We ran DFT-r2SCAN on the N_O–Hf_Al center in rhombohedral AlLaO3 (No. 167) (charge +2, C1 symmetry, further mode above the host's phonon bands: the 3rd highest of 3, largest on an O with 2 Al and 3 La as neighbours) and found that its harmonic frequency is 798 cm^-1.

We ran r2SCAN ΔSCF on r2SCAN+rVV10 geometries on a surface O atom (bonded to 4 La; 1.0 Å below the adsorbate-free surface's top heavy atom) beside reacted SiH2Cl2 (split into ClH2Si (on La and O) and Cl (on La)) on adsorbate-free hexagonal La2O3(0001) (adsorbed at an areal density of 0.83/nm²) (remark: its lab check passed, but had no case like this; the substrate's O line converged slowly; other products may be lower) and found that its O 1s BE shift from the substrate line (initial-state part only) is -0.31 eV.

When Mg/Zr co-doped rocksalt AlN with 12.5% Mg and 12.5% Zr on the cation sites (fully relaxed, single Al36Mg6Zr6N48 SQS) is calculated with DFT (LDA) (remark: the same calculation in r2SCAN+rVV10 missed its lab check), the relative energy with respect to the wurtzite phase is 59.1 meV per formula unit.

We ran DFT-PBEsol on a 4-atom Co cluster on α-cristobalite SiO2(101) with 4.9 single silanols per nm² (lowest form found, unreacted with the surface) (remark: the same calculation in r2SCAN+rVV10 missed its lab check; may include a change of the surface itself; rests on an intact structure that is metastable against reacting with the surface) and found that its detachment energy of one atom to an isolated adatom is 3.18 eV.

When an In atom (bonded to 5 O; 2.91 Å from the defect) at interstitial H (charge +1; as a hydroxyl; nearest metals Zn at 2.3 Å, Zn at 2.4 Å, In at 2.5 Å, In at 2.7 Å and Zn at 2.9 Å) in amorphous InZnO_x (In/Zn = 1/5) is calculated with LAK on r2SCAN geometries (remark: such values missed their lab check, which had only other elements; a learned potential made the glass), the QCC C_Q for In-115 is 279 MHz.

When an In atom (bonded to 6 O at 2.11 to 2.22 Å) in amorphous InGaO_x (In/Ga = 2/1) (defect-free, melt-quenched sample 3) is calculated with DFT-r2SCAN (remark: such values missed their lab check, which had only other elements; a learned potential made the glass), the QCC C_Q for In-115 is 121 MHz and the electric-field-gradient (EFG) asymmetry η is 0.61.

We ran DD-r2SCAN on the F_O–Be_Ga center in beta-Ga2O3 (ground-state structure at each charge state q) (remark: the supercell may bias an open shell's anisotropy; not checked against measurements) and found that its algebraically smallest eigenvalue of P_ij, the elastic dipole tensor, in the +1 charge state with E_F at the valence-band edge (positive if the crystal expands) is -8.0 eV, its middle principal elastic dipole moment at charge +1, Fermi level at VBM (sign convention: positive expands the crystal) is -5.8 eV and its largest principal elastic dipole component, q = +1, Fermi level referenced to and set at the VBM (positive sign for lattice dilation) is -3.2 eV.

When an In atom (neighbours O at 2.05, 2.11, 2.19, 2.23 and 2.34 Å; H at 2.13 Å; nearest metal Zn at 3.01 Å; 2.13 Å from the defect) at an O vacancy holding one H (charge 0; as H on metal; the missing O was bonded to 2 In and 1 Zn; nearest metals In at 2.1 Å, Zn at 2.2 Å, In at 2.4 Å, Ga at 3.1 Å and Ga at 3.8 Å) in low-density amorphous InGaZnO4 (4.75 g/cm³) is calculated with HSE06 on r2SCAN geometries (remark: a learned potential made the glass; it may ionize in a larger cell; this form is never the stable one in HSE06), the N_s↑ − N_s↓ in the atom's PAW sphere is 0.006 electrons, the l = 1 projected spin population in the atom's PAW augmentation sphere is 0.006 electrons and the d-orbital spin population in the atom's PAW sphere is 0.002 electrons.

When an oxygen vacancy in a stack of (010)-oriented monoclinic HfO2 between two Mo(110) electrodes (in m-HfO2, 9.2 Å from the outermost atomic plane of the electrode at interface 1, coordinated by 4 Hf, 9.4×10¹³ cm⁻²) is calculated with DFT-r2SCAN (remark: one site in one model; not checked against measurements), the E_form (E_F = electrode Fermi level, μ referenced to molecular O2) is 6.76 eV, the reaction energy for O scavenging from this site by the electrode, interstitial incorporation in its interior (negative = exothermic) is 5.98 eV and the reaction energy for moving this site's oxygen atom to the nearer interface (negative = exothermic) is 2.07 eV.

When gaseous Te(iPr)F (name: fluoro(isopropyl)tellurium) is calculated with binary-encounter-Bethe (BEB) theory on Hartree-Fock orbitals with an ωB97M-V threshold (remark: this method missed its lab check), the maximum total electron-impact ionization cross section is 13.3 Å².

We ran optB88-vdW//rev-vdW-DF2 on the dissociation of adsorbed WOCl4 into adsorbed WCl4 and O on I-covered, Si-terminated tetragonal WSi2(112) (5.6 I nm⁻²) (in-plane cell area 1.24 nm²) (remark: the same calculation in rev-vdW-DF2 missed its lab check on clean surfaces' barriers; the layer has a lower arrangement that the search missed; the barrier may be too high, as the path starts above the reactants' lowest state; the surface itself rearranges; the layer rearranges into a higher form than its reference, and a lower one may exist; may include a further rebuilding of the surface) and found that its E_a,app (from the gas-phase reactant) is 0.28 eV.

We ran DFT-r2SCAN on the H_i–La_Hf center in zircon-type HfSiO4 (in the q = 0 charge state) and found that its atoms-in-molecules (AIM) charge of one oxygen atom 1.3 Å from the defect's center is -1.49 e, its atoms-in-molecules (AIM) charge of one oxygen atom 1.9 Å from the defect's center is -1.50 e, its atoms-in-molecules (AIM) charge of one silicon atom 2.2 Å from the defect's center is 3.19 e, its average Bader charge of 2 O atoms 2.3 Å from the defect center is -1.50 e, its atoms-in-molecules (AIM) charge of one silicon atom 2.9 Å from the defect's center is 3.18 e and its atoms-in-molecules (AIM) charge of one oxygen atom 2.9 Å from the defect's center is -1.50 e.

When Be solute in Al3Ti (No. 139) (chemical potentials bounded by the elemental phases or spontaneous vacancy formation, competing compounds not considered) is calculated with optB86b-vdW on r2SCAN geometries (remark: the same calculation in r2SCAN missed its lab check; this route is in doubt), the equilibrium activation energy Q for diffusion via Al vacancies in the Ti-rich limit, measured from its lowest-energy site is 2.87 eV and the Q (V_Al mechanism, equilibrium, Al-rich, from the most stable site) is 3.40 eV.

We ran rev-vdW-DF2//r2SCAN+rVV10 on the etch step (*Ge)(*GeH)(*Si)Si(OH) + HCl(g) → (*Ge)(*Si)SiCl(OH) + *GeH2 (HCl breaking the Si-Ge dimer bond) on dimerized Si0.5Ge0.5(100) with OH at the Si end and H at the Ge end of each dimer, on alternating sides of the row (reactant geometry at Si: r(Si–O) = 1.66, r(Si–Si) = 2.36, r(Si–Ge) = 2.40 and 2.46 Å, scissile bond 2.46 Å, A_cell = 1.22 nm²) (remark: not checked against measurements; one random arrangement of the alloy) and found that its energy change on adsorption of the intact reactant (negative if bound) is -0.47 eV and its energy change on forming the product from the separated reactants is -1.01 eV.

When one NO molecule on free-standing monolayer h-BN with a ten-atom hole (two fused rings) whose 8 rim atoms each carry one H (the relaxed defect's two sides differ, and one is called the upper, at the transition state for passing through) is calculated with r2SCAN+rVV10, the intramolecular N–O distance is 1.161 Å, the hole enlargement (displacement away from the guest in the sheet plane, averaged over the nearest atoms) is 0.09 Å, the maximal single-atom displacement in the host sheet is 0.97 Å, the E_def(sheet) is 0.11 eV and the total magnetic moment is 1 μB.

We ran PBEsol on HSE06 geometries on a Hg_Zr center in baddeleyite (ZrO2) (charge -1, spin 1/2, about C1 symmetry, nucleus: O with 3 Zr at 2.15 to 2.24 Å and 1 Hg at 2.32 Å, 2.66 Å from the atom with the most spin) (remark: this charge is never the stable one) and found that its ¹⁷O Fermi contact term is -16.5 MHz, its ¹⁷O dipolar hyperfine coupling T (A∥ = a_iso + 2T) is -15.9 MHz, its ¹⁷O C_Q is -2.60 MHz and its Voronoi spin population of the atom is 0.102 electrons.

We ran r2SCAN+rVV10 on the band of the twist of NH2 bonded to two Mo (mixed with the rock of NH2 bonded to two Mo; wag of NH2 bonded to two Mo; the lower in wavenumber of 2 such; one mode per cell) at the reacting site after the step N2H4 → NH2* + NH2* (N2H4 dissociates at its N-N bond) on bare molybdenum (110) substrate (in-plane cell area of 1.1 nm²) (remark: not checked against measurements; the product may have lower forms) and found that its IR intensity per cell from the dynamic dipole normal to the surface is 0.0 km/mol.

When Zn2SnO4 (P4122) with 25% of the Sn sites occupied by Ta (3.1×10²¹ cm⁻³) (neutral dopants arranged periodically, fixed undoped r2SCAN cell, without spin-orbit interaction) is calculated with TASK on r2SCAN geometries (remark: the same calculation in HSE06 missed its lab check; dopant states pin the Fermi level, so the carrier count is an estimate), the m_opt,∥c (undoped host, RBA, matched electron concentration) is 0.551 mₑ and the optical mass tensor component normal to c for undoped host bands rigidly filled to the same electron density is 0.536 mₑ.

We ran harmonic transition-state theory on r2SCAN+rVV10//rev-vdW-DF2 on the reaction IrH(CO)4* → Ir(CO)4* + H* on Ir(111) precovered with 5.8 NH per nm² (1.03 nm² cell) (remark: the same calculation in rev-vdW-DF2 missed its lab check on clean surfaces' barriers; the layer rearranges into a higher form than its reference, and a lower one may exist; may be too fast, as any rise to the separated fragments isn't counted) and found that its common logarithm of the reaction probability per surface collision from the gas phase at 300 °C, layer blocking not included is 0.0.

We ran DFT-HSE06 on the Y_Ge–P_Ge center in hexagonal GeO2 (ground-state structure at each charge state q) (remark: not checked against measurements) and found that its minimum principal component of the elastic dipole tensor for q = 0 (positive = expansive) is -1.2 eV, its P_2 (q = 0), elastic dipole tensor eigenvalue with P_1 ≤ P_2 ≤ P_3 (positive for expansion) is 3.9 eV and its P_1 in the 0 charge state (elastic dipole principal values ordered P_1 ≥ P_2 ≥ P_3, positive for dilatation of the crystal) is 9.7 eV.

When interstitial H near the interface of non-crystalline SiO2 on β-Ga2O3(010) (distance to interface 2 = 1.6 Å, in a-SiO2, CN(O) = 1 at q = +1, CN(Ga) = 1 at q = -1) is calculated with TASK (remark: one site in one model; its depth differs with its charge; the same calculation in HSE06 missed its lab check), the ε(+1/-1) − E_VBM(β-Ga2O3) is 3.05 eV.

We ran DFT-r2SCAN on Ga on As's site next to a vacancy of As in zinc-blende GaAs (F-43m) (net spin 0 μB at charge +1 and 1 μB at charge 0, in a metastable form at charge 0) (remark: such barriers missed their lab check, and real ones can be far lower) and found that its classical h⁺ capture barrier (CCD curve crossing, q_initial = 0) is 0.00 eV.

When thermal ALD of rhodium on (100)-oriented rhodium by sequential exposure to (C5H5)Rh(cod) and HCOOH (doses: 10 Pa for 2 s then 100 Pa for 10 s, with 5 s purges, cod: 1,5-cyclooctadiene) is calculated with a mean-field microkinetic model on rev-vdW-DF2 (worse than guessing on published processes) (remark: this model missed its lab check; the model has no sink for the precursor's carbon, so any that stays limits growth; rests on which adsorbates are assumed to crowd each other; the precursor may go on decomposing, so the real window may end far lower; the film may be impure), the lower bound of the atomic layer deposition temperature window, scanned over 50–400 °C is 400 °C.

When Ag on Zn's site next to S on O's site in wurtzite ZnO (P63mc) (in its lowest form at each charge) is calculated with DFT-HSE06 (remark: not checked against measurements), the shift of the defect formation energy on -1.5% hydrostatic volume change, q = +3, Fermi level pinned at the valence band maximum is 390 meV, the shift of the defect formation energy on +1.5% hydrostatic volume change, q = +3, Fermi level pinned at the valence band maximum is -403 meV, the ΔE_form (-2% biaxial strain, (001) plane, q = +3, E_F at VBM) is 684 meV, the ΔE_form (+2% biaxial strain, (001) plane, q = +3, E_F at VBM) is -790 meV, the ΔE_form (-1% strain, uniaxial stress ∥ [100], q = +3, E_F at VBM, most stable orientation) is 119 meV and the ΔE_form (+1% strain, uniaxial stress ∥ [100], q = +3, E_F at VBM, most stable orientation) is -91 meV.

We ran DFT-HSE06 on an interfacial N dangling bond backed by three Ga, with F added, in Al2O3/GaN(0001) (interface 2 (Al2O3 on N-polar GaN(000-1)), 1.3 Å into the GaN) (remark: one site in one model; the site was built around H, so may be tight; a lower structure may be missing; the passivant doesn't stay bonded at the defect; the defect moves or rebonds away from this site; not checked against measurements) and found that its F binding energy at fixed charge state q = -1 (free-atom reference, positive = bound) is 2.52 eV and its F removal energy referenced to the free atom at E_F = (E_c + E_v)/2 of GaN (positive if bound) is 2.52 eV.

We ran binary-encounter-Bethe (BEB) theory on G0W0 levels//ωB97X-D3(BJ) on gaseous FeBr2 (name: iron dibromide) (remark: not checked against measurements) and found that its electron-impact TICS at 12 eV is 0.532 Å², its electron-impact TICS at 15 eV is 2.60 Å², its electron-impact TICS at 20 eV is 5.54 Å², its electron-impact TICS at 30 eV is 9.05 Å², its electron-impact TICS at 50 eV is 11.5 Å² and its electron-impact TICS at 70 eV is 11.8 Å².

When wurtzite-type GaN with zinc substituted on 16.7% and zirconium on 16.7% of the cation sites ((0001) film, ε_xx = ε_yy = +2%, single SQS cell (Ga32Zn8Zr8N48), lowest unconstrained switching pathway found, 48 f.u. switched) is calculated with DFT-PBEsol (remark: not checked against measurements), the polarisation switching barrier is 76.2 meV per formula unit.

When tetragonal (P42/nmc) HfO2 with uncompensated O vacancies on 3.12% of the O sites (Hf32O62 cell, energetically most favorable orientation of this phase when held to the polar phase's (111) plane at +2% equibiaxial strain) is calculated with DFT-r2SCAN (remark: the same calculation in r2SCAN+rVV10 missed its lab check; the tetragonal cell is distorted, and is tetragonal only on average), the total energy relative to the ferroelectric orthorhombic (Pca2_1) film is 43.4 meV per formula unit.

When the polar Pca2₁ phase of Hf0.5Zr0.5O2 with 6.25 cat.% Ba and 6.25 cat.% W (zero stress, single Hf14Zr14Ba2W2O64 SQS, homogeneous polarization switching via Pbcm, O ions crossing the cation planes) is calculated with r2SCAN+rVV10 (remark: this method missed its lab check; real films switch at far lower fields), the intrinsic coercive field from max. dE/dP along the path, forward switching is 14.9 MV/cm and the ideal coercive field from the steepest point of the switching energy profile, backward is 11.7 MV/cm.

We ran HISS on H at an interstitial site neighboring a substitutional vanadium impurity at the Si site in 4H-SiC (quasi-cubic Si site, spin moment 0 μB in charge state +2 and 1 μB in charge state +1) (remark: this method missed its lab check) and found that its (+2/+1) level relative to the valence band maximum is 0.59 eV and its (+2/+1) level's depth below the conduction band minimum is 3.09 eV.

We ran r2SCAN-D4//ωB97X-D3(BJ) on the gas-phase dissociative ionization e⁻ + NbCl5(NMe3) → NbCl4(NMe3)⁺ + Cl + 2 e⁻ (remark: not checked against measurements) and found that its reaction threshold energy from thermochemistry at 0 K is 9.93 eV.

We ran r2SCAN molecular dynamics on the recoil ejection of O from the surface of fluorinated bixbyite In2O3(111) bearing 3.4 F per nm² in bridging sites (primary knock-on atom O, 1.83 Å deeper than the outermost atom, 4 O–In bonds to the slab, directed along the normal toward vacuum, 1.78 nm² cell, 0 K) (remark: not checked against measurements; from the kinematics of one elastic head-on hit from behind, so not a sputtering threshold) and found that its He ion energy at which the maximum energy transfer equals the threshold recoil energy is 12.4 eV, its Ne ion energy at which the maximum energy transfer equals the threshold recoil energy is 8.07 eV, its Ar ion energy at which the maximum energy transfer equals the threshold recoil energy is 9.75 eV, its Kr ion energy at which the maximum energy transfer equals the threshold recoil energy is 14.8 eV, its Xe ion energy at which the maximum energy transfer equals the threshold recoil energy is 20.6 eV and its knock-on threshold (incident electron energy) is 55.1 keV.